DFT results

dissociative attachment process e + MoH2F4 → H + MoHF4⁻ in the gas phase; ωB97M-V//ωB97X-D3(BJ) (remark: not checked against measurements); thermodynamic threshold (T = 0 K): -1.72 eV